Calculated properties

crystal & space group & system & theory & remark & highest-frequency Γ mode without LO–TO splitting [cm⁻¹] \\
\hline
chalcopyrite CuBSe2 & I-42d & -1.5% biaxial strain in the (100) plane & r2SCAN & without LO-TO splitting & 592 \\